Simulation summary

BaSiN2 (space group Cmce) was studied in r2SCAN meta-GGA, where its rms displacement of Ba along the a axis at 298 K equals 0.083 angstrom, its u_rms(Ba) along b at 298 K equals 0.089 angstrom, its 298 K rms displacement ⟨u_c²⟩^(1/2) of barium atoms equals 0.083 angstrom, its rms displacement of Si along the a axis at 298 K equals 0.062 angstrom, its u_rms(Si) along b at 298 K equals 0.072 angstrom and its 298 K rms displacement ⟨u_c²⟩^(1/2) of silicon atoms equals 0.065 angstrom. K₂Pt(NO₂)₄Br₂ (space group P2₁/c) was studied in r2SCAN meta-GGA, where its rms displacement of K along the a axis at 298 K equals 0.144 angstrom, its u_rms(K) along b at 298 K equals 0.166 angstrom, its 298 K rms displacement ⟨u_c²⟩^(1/2) of potassium atoms equals 0.155 angstrom, its rms displacement of Pt along the a axis at 298 K equals 0.108 angstrom, its u_rms(Pt) along b at 298 K equals 0.112 angstrom and its 298 K rms displacement ⟨u_c²⟩^(1/2) of platinum atoms equals 0.109 angstrom. Within r2SCAN+rVV10, CuGa₂Cl₈ (space group P2₁/c) is found to have an rms displacement of Cl along the a axis at 298 K of 0.190 angstrom, a u_rms(Cl) along b at 298 K of 0.189 angstrom and a 298 K rms displacement ⟨u_c²⟩^(1/2) of chlorine atoms of 0.175 angstrom. Within r2SCAN meta-GGA, Cu₂Ti₃O₈ (space group C2/m) is found to have an rms displacement of O along the a axis at 298 K of 0.079 angstrom, a u_rms(O) along b at 298 K of 0.072 angstrom and a 298 K rms displacement ⟨u_c²⟩^(1/2) of oxygen atoms of 0.077 angstrom. DyNbO₄ (space group C2/c) was studied in r2SCAN meta-GGA, where its rms displacement of Dy along the a axis at 298 K equals 0.065 angstrom, its u_rms(Dy) along b at 298 K equals 0.064 angstrom, its 298 K rms displacement ⟨u_c²⟩^(1/2) of dysprosium atoms equals 0.067 angstrom, its rms displacement of Nb along the a axis at 298 K equals 0.062 angstrom, its u_rms(Nb) along b at 298 K equals 0.068 angstrom and its 298 K rms displacement ⟨u_c²⟩^(1/2) of niobium atoms equals 0.058 angstrom. MgFeP₄O₁₂ (space group C2/c) was studied in r2SCAN+U, where its rms displacement of P along the a axis at 298 K equals 0.075 angstrom, its u_rms(P) along b at 298 K equals 0.071 angstrom, its 298 K rms displacement ⟨u_c²⟩^(1/2) of phosphorus atoms equals 0.078 angstrom, its rms displacement of O along the a axis at 298 K equals 0.100 angstrom, its u_rms(O) along b at 298 K equals 0.104 angstrom and its 298 K rms displacement ⟨u_c²⟩^(1/2) of oxygen atoms equals 0.101 angstrom. AgMnVO4 (space group Pnma) was studied in r2SCAN+U, where its rms displacement of Ag along the a axis at 298 K equals 0.144 angstrom, its u_rms(Ag) along b at 298 K equals 0.118 angstrom, its 298 K rms displacement ⟨u_c²⟩^(1/2) of silver atoms equals 0.104 angstrom, its rms displacement of Mn along the a axis at 298 K equals 0.108 angstrom, its u_rms(Mn) along b at 298 K equals 0.113 angstrom and its 298 K rms displacement ⟨u_c²⟩^(1/2) of manganese atoms equals 0.107 angstrom. Ba₂FeO₃F (space group P4/nmm) was studied in r2SCAN+U, where its 298 K rms displacement ⟨u_c²⟩^(1/2) of barium atoms equals 0.077 angstrom, its root mean square atomic displacement (Ba, ⊥ c, 298 K) equals 0.080 angstrom, its 298 K rms displacement ⟨u_c²⟩^(1/2) of iron atoms equals 0.078 angstrom, its root mean square atomic displacement (Fe, ⊥ c, 298 K) equals 0.067 angstrom, its 298 K rms displacement ⟨u_c²⟩^(1/2) of oxygen atoms equals 0.094 angstrom and its root mean square atomic displacement (O, ⊥ c, 298 K) equals 0.085 angstrom. Ti2Ru3Sb2 (space group R3m) was studied in r2SCAN meta-GGA, where its 298 K rms displacement ⟨u_c²⟩^(1/2) of titanium atoms equals 0.065 angstrom, its root mean square atomic displacement (Ti, ⊥ c, 298 K) equals 0.065 angstrom, its 298 K rms displacement ⟨u_c²⟩^(1/2) of ruthenium atoms equals 0.057 angstrom, its root mean square atomic displacement (Ru, ⊥ c, 298 K) equals 0.057 angstrom, its 298 K rms displacement ⟨u_c²⟩^(1/2) of antimony atoms equals 0.061 angstrom and its root mean square atomic displacement (Sb, ⊥ c, 298 K) equals 0.060 angstrom. K₂BiScTe₄ (space group P2/m) was studied in r2SCAN+rVV10, where its rms displacement of Sc along the a axis at 298 K equals 0.110 angstrom, its u_rms(Sc) along b at 298 K equals 0.109 angstrom, its 298 K rms displacement ⟨u_c²⟩^(1/2) of scandium atoms equals 0.119 angstrom, its rms displacement of Te along the a axis at 298 K equals 0.110 angstrom, its u_rms(Te) along b at 298 K equals 0.105 angstrom and its 298 K rms displacement ⟨u_c²⟩^(1/2) of tellurium atoms equals 0.109 angstrom. Within r2SCAN meta-GGA, Sr₂ErRuO₆ double perovskite is found to have an rms displacement of Sr along the a axis at 298 K of 0.086 angstrom, a u_rms(Sr) along b at 298 K of 0.089 angstrom, a 298 K rms displacement ⟨u_c²⟩^(1/2) of strontium atoms of 0.087 angstrom, an rms displacement of Er along the a axis at 298 K of 0.060 angstrom, a u_rms(Er) along b at 298 K of 0.060 angstrom and a 298 K rms displacement ⟨u_c²⟩^(1/2) of erbium atoms of 0.061 angstrom. Within r2SCAN meta-GGA, BaYF₅ (space group C2/c) is found to have an rms displacement of F along the a axis at 298 K of 0.106 angstrom, a u_rms(F) along b at 298 K of 0.110 angstrom and a 298 K rms displacement ⟨u_c²⟩^(1/2) of fluorine atoms of 0.115 angstrom. Within r2SCAN meta-GGA, SrAg₂RhF₈ (space group P2/m) is found to have an rms displacement of Rh along the a axis at 298 K of 0.095 angstrom, a u_rms(Rh) along b at 298 K of 0.083 angstrom, a 298 K rms displacement ⟨u_c²⟩^(1/2) of rhodium atoms of 0.092 angstrom, an rms displacement of F along the a axis at 298 K of 0.136 angstrom, a u_rms(F) along b at 298 K of 0.121 angstrom and a 298 K rms displacement ⟨u_c²⟩^(1/2) of fluorine atoms of 0.125 angstrom. Within r2SCAN+U, schafarzikite-type NiSb₂O₄ is found to have a 298 K rms displacement ⟨u_c²⟩^(1/2) of nickel atoms of 0.075 angstrom, a root mean square atomic displacement (Ni, ⊥ c, 298 K) of 0.097 angstrom, a 298 K rms displacement ⟨u_c²⟩^(1/2) of antimony atoms of 0.096 angstrom, a root mean square atomic displacement (Sb, ⊥ c, 298 K) of 0.100 angstrom, a 298 K rms displacement ⟨u_c²⟩^(1/2) of oxygen atoms of 0.090 angstrom and a root mean square atomic displacement (O, ⊥ c, 298 K) of 0.124 angstrom. Within r2SCAN meta-GGA, Sm₂US₅ (space group Pnma) is found to have an rms displacement of S along the a axis at 298 K of 0.090 angstrom, a u_rms(S) along b at 298 K of 0.087 angstrom and a 298 K rms displacement ⟨u_c²⟩^(1/2) of sulfur atoms of 0.085 angstrom. Sr₃ZnNiO₆ (space group R3̄c) was studied in r2SCAN+U, where its 298 K rms displacement ⟨u_c²⟩^(1/2) of strontium atoms equals 0.075 angstrom, its root mean square atomic displacement (Sr, ⊥ c, 298 K) equals 0.072 angstrom, its 298 K rms displacement ⟨u_c²⟩^(1/2) of zinc atoms equals 0.067 angstrom, its root mean square atomic displacement (Zn, ⊥ c, 298 K) equals 0.086 angstrom, its 298 K rms displacement ⟨u_c²⟩^(1/2) of nickel atoms equals 0.054 angstrom and its root mean square atomic displacement (Ni, ⊥ c, 298 K) equals 0.057 angstrom. Within r2SCAN meta-GGA, La₂MnZnAs₂O₂ (space group P4̄m2) is found to have a 298 K rms displacement ⟨u_c²⟩^(1/2) of lanthanum atoms of 0.085 angstrom, a root mean square atomic displacement (La, ⊥ c, 298 K) of 0.074 angstrom, a 298 K rms displacement ⟨u_c²⟩^(1/2) of manganese atoms of 0.096 angstrom, a root mean square atomic displacement (Mn, ⊥ c, 298 K) of 0.091 angstrom, a 298 K rms displacement ⟨u_c²⟩^(1/2) of zinc atoms of 0.113 angstrom and a root mean square atomic displacement (Zn, ⊥ c, 298 K) of 0.094 angstrom. CaNiP₂O₇ (space group P1̄) was studied in r2SCAN+U, where its rms displacement of P along the a axis at 298 K equals 0.071 angstrom, its u_rms(P) along b at 298 K equals 0.067 angstrom, its 298 K rms displacement ⟨u_c²⟩^(1/2) of phosphorus atoms equals 0.070 angstrom, its rms displacement of O along the a axis at 298 K equals 0.091 angstrom, its u_rms(O) along b at 298 K equals 0.087 angstrom and its 298 K rms displacement ⟨u_c²⟩^(1/2) of oxygen atoms equals 0.091 angstrom. ordered FeSe₁.₅S₀.₅ (space group Pm) was studied in r2SCAN meta-GGA, where its rms displacement of S along the a axis at 298 K equals 0.063 angstrom, its u_rms(S) along b at 298 K equals 0.063 angstrom and its 298 K rms displacement ⟨u_c²⟩^(1/2) of sulfur atoms equals 0.060 angstrom. Within r2SCAN meta-GGA, Sr₂PtTiO₆ (space group P2₁/c) is found to have an rms displacement of Ti along the a axis at 298 K of 0.067 angstrom, a u_rms(Ti) along b at 298 K of 0.061 angstrom, a 298 K rms displacement ⟨u_c²⟩^(1/2) of titanium atoms of 0.062 angstrom, an rms displacement of O along the a axis at 298 K of 0.090 angstrom, a u_rms(O) along b at 298 K of 0.091 angstrom and a 298 K rms displacement ⟨u_c²⟩^(1/2) of oxygen atoms of 0.087 angstrom. Within r2SCAN meta-GGA, Ca(SCN)₂ (space group C2/c) is found to have an rms displacement of Ca along the a axis at 298 K of 0.134 angstrom, a u_rms(Ca) along b at 298 K of 0.109 angstrom, a 298 K rms displacement ⟨u_c²⟩^(1/2) of calcium atoms of 0.107 angstrom, an rms displacement of C along the a axis at 298 K of 0.126 angstrom, a u_rms(C) along b at 298 K of 0.111 angstrom and a 298 K rms displacement ⟨u_c²⟩^(1/2) of carbon atoms of 0.113 angstrom. Within r2SCAN+rVV10, Mg(HSeO₃)₂·4H₂O (space group C2/c) is found to have an rms displacement of Mg along the a axis at 298 K of 0.115 angstrom, a u_rms(Mg) along b at 298 K of 0.123 angstrom, a 298 K rms displacement ⟨u_c²⟩^(1/2) of magnesium atoms of 0.109 angstrom, an rms displacement of H along the a axis at 298 K of 0.193 angstrom, a u_rms(H) along b at 298 K of 0.191 angstrom and a 298 K rms displacement ⟨u_c²⟩^(1/2) of hydrogen atoms of 0.192 angstrom. Within r2SCAN+rVV10, K₂CuNbSe₄ (space group Fddd) is found to have an rms displacement of Nb along the a axis at 298 K of 0.096 angstrom, a u_rms(Nb) along b at 298 K of 0.121 angstrom, a 298 K rms displacement ⟨u_c²⟩^(1/2) of niobium atoms of 0.120 angstrom, an rms displacement of Se along the a axis at 298 K of 0.128 angstrom, a u_rms(Se) along b at 298 K of 0.157 angstrom and a 298 K rms displacement ⟨u_c²⟩^(1/2) of selenium atoms of 0.154 angstrom. Ag₂In₂TeS₃ (space group C2) was studied in r2SCAN+rVV10, where its rms displacement of Ag along the a axis at 298 K equals 0.190 angstrom, its u_rms(Ag) along b at 298 K equals 0.212 angstrom, its 298 K rms displacement ⟨u_c²⟩^(1/2) of silver atoms equals 0.181 angstrom, its rms displacement of In along the a axis at 298 K equals 0.127 angstrom, its u_rms(In) along b at 298 K equals 0.133 angstrom and its 298 K rms displacement ⟨u_c²⟩^(1/2) of indium atoms equals 0.134 angstrom. Within r2SCAN meta-GGA, LiAsF₆·H₂O (space group Imma) is found to have an rms displacement of As along the a axis at 298 K of 0.111 angstrom, a u_rms(As) along b at 298 K of 0.103 angstrom, a 298 K rms displacement ⟨u_c²⟩^(1/2) of arsenic atoms of 0.110 angstrom, an rms displacement of O along the a axis at 298 K of 0.124 angstrom, a u_rms(O) along b at 298 K of 0.130 angstrom and a 298 K rms displacement ⟨u_c²⟩^(1/2) of oxygen atoms of 0.147 angstrom. PbSnTe2 (space group R-3m) was studied in r2SCAN+rVV10, where its 298 K rms displacement ⟨u_c²⟩^(1/2) of lead atoms equals 0.139 angstrom, its root mean square atomic displacement (Pb, ⊥ c, 298 K) equals 0.135 angstrom, its 298 K rms displacement ⟨u_c²⟩^(1/2) of tin atoms equals 0.136 angstrom, its root mean square atomic displacement (Sn, ⊥ c, 298 K) equals 0.141 angstrom, its 298 K rms displacement ⟨u_c²⟩^(1/2) of tellurium atoms equals 0.106 angstrom and its root mean square atomic displacement (Te, ⊥ c, 298 K) equals 0.106 angstrom. MgMnSbO6 (space group P-31c) was studied in r2SCAN+U, where its 298 K rms displacement ⟨u_c²⟩^(1/2) of oxygen atoms equals 0.092 angstrom and its root mean square atomic displacement (O, ⊥ c, 298 K) equals 0.079 angstrom. Within r2SCAN+rVV10, Tl₂CS₃ (space group C2/c) is found to have an rms displacement of S along the a axis at 298 K of 0.191 angstrom, a u_rms(S) along b at 298 K of 0.160 angstrom and a 298 K rms displacement ⟨u_c²⟩^(1/2) of sulfur atoms of 0.170 angstrom. C₈H₆O₆Pb (space group P1̄) was studied in r2SCAN+rVV10, where its rms displacement of Pb along the a axis at 298 K equals 0.145 angstrom, its u_rms(Pb) along b at 298 K equals 0.103 angstrom, its 298 K rms displacement ⟨u_c²⟩^(1/2) of lead atoms equals 0.104 angstrom, its rms displacement of H along the a axis at 298 K equals 0.212 angstrom, its u_rms(H) along b at 298 K equals 0.154 angstrom and its 298 K rms displacement ⟨u_c²⟩^(1/2) of hydrogen atoms equals 0.154 angstrom. CuMnVO4 (space group Cmcm) was studied in r2SCAN+U, where its rms displacement of Cu along the a axis at 298 K equals 0.249 angstrom, its u_rms(Cu) along b at 298 K equals 0.165 angstrom, its 298 K rms displacement ⟨u_c²⟩^(1/2) of copper atoms equals 0.092 angstrom, its rms displacement of Mn along the a axis at 298 K equals 0.088 angstrom, its u_rms(Mn) along b at 298 K equals 0.089 angstrom and its 298 K rms displacement ⟨u_c²⟩^(1/2) of manganese atoms equals 0.080 angstrom. Within r2SCAN meta-GGA, Zr₃WN₆ (space group Cmc2₁) is found to have an rms displacement of N along the a axis at 298 K of 0.072 angstrom, a u_rms(N) along b at 298 K of 0.075 angstrom and a 298 K rms displacement ⟨u_c²⟩^(1/2) of nitrogen atoms of 0.071 angstrom. Within r2SCAN meta-GGA, Cu₂Cr₃HfS₈ (space group Pmna) is found to have an rms displacement of Cu along the a axis at 298 K of 0.094 angstrom, a u_rms(Cu) along b at 298 K of 0.094 angstrom, a 298 K rms displacement ⟨u_c²⟩^(1/2) of copper atoms of 0.095 angstrom, an rms displacement of Cr along the a axis at 298 K of 0.077 angstrom, a u_rms(Cr) along b at 298 K of 0.079 angstrom and a 298 K rms displacement ⟨u_c²⟩^(1/2) of chromium atoms of 0.078 angstrom.